{"compound": "Co3Pd", "space_group": "Imm2", "method": "SevenNet-0 (machine-learned potential)", "mean atomic volume [Å3/atom]": 12.2}